| formula | space group | theory | E_mix (ref. CoAsO4 and CoPO4, both C2/m) [meV per atom] |
|---|---|---|---|
| AsCo2O8P | P-1 | r2SCAN+rVV10 | 5.690 |